Simulation summary

V_O in Lu3AlO6 in Cmc21, no. 36 (8b site (0.16, 0.02, 0.27), under growth conditions most favorable to the defect) was studied in r2SCAN with HSE06 band edges (remark: further charges may be stable), where its formation energy at the VBM for charge state +2 equals -6.02 eV, its formation energy at the VBM for charge state +1 equals -2.72 eV and its formation energy at the VBM for charge state 0 equals 1.43 eV.
a (10-10)-oriented Dy5Tl3 surface in P63/mcm, no. 193 (outermost layer Dy, subsurface Dy and Tl and, on the other side, outermost layer DyTl, subsurface Dy) was studied in DFT (r2SCAN), where its mean specific surface energy equals 1.09 J/m2 and its azimuthally averaged mean surface stress (tensile > 0) equals 0.5 N/m.
Tin dissolved at low concentration in gamma′-Cu3Al was studied in DFT (r2SCAN) (remark: it replaces Al; with a chemical potential of -0.69 eV for the replaced atom), where its solution enthalpy referenced to the pure solute element equals 0.51 eV.
Within r2SCAN+U, a (10-1)-oriented BaV4O9 surface in P2/c, no. 13 (outermost layer O, subsurface O) is found to have a mean in-plane tensile surface stress of 0.8 N/m.
The (001) facet of dehydroxylated pyrophyllite (Al2Si4O11) in P-1, no. 2 (outermost layer 2 O, subsurface O) was studied in r2SCAN+rVV10, where its cleavage energy Ecl equals 15.2 meV/Å^2 and its mean in-plane tensile surface stress equals -0.2 N/m.
Within hybrid DFT (HSE06), a (11-20)-oriented Sr7Hf(BO3)6 surface in R-3, no. 148 (outermost layer O, subsurface a half layer of Sr and Sr, from the bulk band edges) is found to have an electron affinity χ of -0.93 eV.
V_Si in Cu2CdSiTe2S2 in Fmm2, no. 42 was studied in r2SCAN with HSE06 band edges (remark: further charges may be stable), where its (1+/2+) CTL above the VBM equals 0.22 eV and its (1+/2+) CTL below the CBM equals 0.95 eV.
V_S in WMo3S8 in P-6m2, no. 187 (2h site at (1/3, 2/3, 0.44), under growth conditions most favorable to the defect) was studied in r2SCAN+rVV10 with HSE06 band edges, where its formation energy at the VBM for charge state 0 equals 1.77 eV and its formation energy at the VBM for charge state -1 equals 2.71 eV.
Within DFT (r2SCAN), a self-trapped electron in BaAg2O2 in I41/amd (remark: no self-trapped carrier was found) is found to have an EST of 0.00 eV.
Within r2SCAN with HSE06 band edges, Sn_Sb in half-Heusler ScNiSb in F-43m, no. 216 (remark: Its formation energy is below zero at every Fermi level, so either the crystal takes up this defect in bulk, or a competing phase that would limit it isn't listed) is found to have a (1-/0) CTL above the VBM of 0.02 eV and a (1-/0) CTL below the CBM of 0.37 eV.
a (001)-oriented Er5Au2Bi surface in I4/mcm, no. 140 (outermost layer Bi, subsurface 2 Er and, on the other side, outermost layer 2 Er, subsurface ErAu2) was studied in DFT (r2SCAN), where its mean specific surface energy equals 0.92 J/m2 and its azimuthally averaged mean surface stress (tensile > 0) equals 0.7 N/m.
Within DFT (r2SCAN), the (111) surface of LaIr2 in Fd-3m (ending in Ir over La) is found to have an E_vac − EF of 3.15 eV.
Within DFT (r2SCAN), a (111)-oriented Cu2MnSn surface in Fm-3m, no. 225 (outermost layer a half layer of Sn, subsurface Cu) is found to have a surface energy σ of 1.12 J/m2.
F_S in wurtz-kesterite Ag2CdSnS4 (2a site (0.14, 0.33, 0.26), most favorable growth conditions for the defect) was studied in r2SCAN+rVV10 with HSE06 band edges, where its formation energy ΔEf with the Fermi level at the center of the bandgap equals 1.00 eV.
Within r2SCAN with HSE06 band edges, Zn on V's site in Zn2VN3 in Cmc21 is found to have a number of singly occupied orbitals in the +3 charge state of 0.00, a number of singly occupied orbitals in the +2 charge state of 1, a number of singly occupied orbitals in the +1 charge state of 2, a number of singly occupied orbitals in the -1 charge state of 0.00, a number of singly occupied orbitals in the -2 charge state of 1 and a number of singly occupied orbitals in the -3 charge state of 0.00.
C on N's site in Ca2NF in Fd-3m was studied in r2SCAN with HSE06 band edges (remark: further charges may be stable), where its (0/1+) CTL above the VBM equals 1.07 eV, its (0/1+) CTL below the CBM equals 1.93 eV, its (1-/0) CTL above the VBM equals 2.10 eV and its (1-/0) CTL below the CBM equals 0.90 eV.
Within DFT (r2SCAN), Y_Ca in CaF2 in Fm-3m, no. 225 (remark: the host may rearrange around Y_Ca(-1)) is found to have a metastable (1-/0) CTL above the VBM of 7.64 eV.
A vanadium atom occupying a hafnium lattice site in HfTiO4 in P-1, no. 2 was studied in hybrid DFT (HSE06) (remark: further charges may be stable), where its zero-phonon line energy E_ZPL for capture of a hole by the defect with charge -1 equals 2.52 eV, its relaxation energy for hole capture in charge state -1 equals 1.00 eV, its average phonon energy for hole capture in charge state -1 equals 78 meV, its lower bound on the HR factor for hole capture at charge -1 equals 12.9, its classical energy barrier for hole capture by multiphonon emission at charge -1 equals 0.58 eV and its emission peak energy for radiative hole capture in charge state -1 equals 1.53 eV.
Within hybrid DFT (HSE06), V_Hf–Nb_Hf in monoclinic HfO2 in P21/c, no. 14 (remark: the host may rearrange around Nb_Hf–v_Hf(0); Nb_Hf–v_Hf can rearrange into a lower defect; the host may rearrange around v_Hf(0)) is found to have a pair binding energy for neutral pair from neutral constituents (isolated defects minus complex) of 2.23 eV.
skippenite (Bi2TeSe2) in R-3m was studied in r2SCAN+rVV10 with HSE06 band edges, where its p-type limit of EF − EV equals 0.16 eV and its n-type doping limit below the CBM equals 0.12 eV.
Within r2SCAN+rVV10 with HSE06 band edges, N_Se in MgGa2Se2S2 in R-3m, no. 166 (under the most favorable growth conditions for the defect) is found to have a formation energy at the VBM for charge state +1 of 2.13 eV, a formation energy at the VBM for charge state 0 of 2.56 eV and a formation energy at the VBM for charge state -1 of 3.18 eV.
Within DFT (r2SCAN), a (001)-oriented SmAgAs2 surface in P4/nmm, no. 129 (outermost layer 2 As, subsurface Sm) is found to have an E_vac − EF of 5.86 eV.
Within r2SCAN+rVV10, Ba(NH3)2Br2 in R-3m, no. 166 is found to have an E_vac − E_CBM (monolayer) of 0.89 eV, a monolayer thickness excluding van der Waals radii of 6.50 Å, a relaxation strain of the exfoliated layer of -2.7 %, a d_interlayer (bulk) of 5.98 Å and a nearest atom-pair distance across the interlayer gap of 2.34 Å.
The (111) surface of La3Ga in Pm-3m (ending in La3Ga over La3Ga) was studied in DFT (r2SCAN), where its outward shift δz of outer La atoms with respect to mid-slab equals 0.01 Å and its outward shift δz of outer Ga atoms with respect to mid-slab equals -0.29 Å.
Zn_i–Na_Zn in ZnO was studied in hybrid DFT (HSE06) (remark: Na_Zn–Zn_i(+1) has rearranged away from the named sites; a level of Na_Zn may be missing), where its pair binding energy for (Na_Zn–Zn_i)^1+ formed from Na_Zn^1- + Zn_i^2+ (isolated defects minus complex) equals 2.36 eV.
a (10-12)-oriented AgScS2 surface in P-3m1, no. 164 (outermost layer S, subsurface AgSc) was studied in DFT (r2SCAN), where its calculated band gap at the surface equals 1.28 eV.
Within DFT (r2SCAN), a (010)-oriented alpha-Mg2V2O7 surface (outermost layer O (out of MgO5), subsurface V, O, MgO4 (out of MgO5) and Mg) is found to have a surface energy σ of 0.62 J/m2.
A random mixed crystal of V0.25Mn0.75O2 in P42/mnm, no. 136 was studied in r2SCAN+U, where its enthalpy of mixing equals -8.3 meV per atom, its interaction parameter of mixing Ω_mix equals -0.133 eV per shared site, its crystal density equals 5.06 g/cm3 and its deviation from Vegard's law, (V − V_Vegard)/V_Vegard equals 0.1 %.
Mg_Si–C_O in low quartz (SiO2) was studied in hybrid DFT (HSE06) (remark: C_O–Mg_Si(-3) may not be converged; C_O–Mg_Si(-4) may not be converged), where its (4-/3-) CTL above the VBM equals 7.67 eV and its (4-/3-) CTL below the CBM equals 0.11 eV.
Ag_Cd in AgCuCdSiS4 in I-4, no. 82 (under the most favorable growth conditions for the defect) was studied in r2SCAN with HSE06 band edges, where its formation energy ΔEf with the Fermi level at the center of the bandgap equals 0.02 eV.
Bi_i in BiI3 in P-31m, no. 162 (Δμ from equilibrium with the host's decomposition products) was studied in r2SCAN+rVV10 with HSE06 band edges (remark: further charges may be stable), where its formation energy ΔEf with the Fermi level at the center of the bandgap equals 0.77 eV.
Interstitial Ge in Ge(TeO3)2 in P21/c was studied in hybrid DFT (HSE06) (remark: further charges may be stable), where its (2+/4+) CTL above the VBM equals 0.92 eV, its (2+/4+) CTL below the CBM equals 4.46 eV, its (1+/2+) CTL above the VBM equals 2.79 eV, its (1+/2+) CTL below the CBM equals 2.59 eV, its (0/1+) CTL above the VBM equals 2.81 eV and its (0/1+) CTL below the CBM equals 2.57 eV.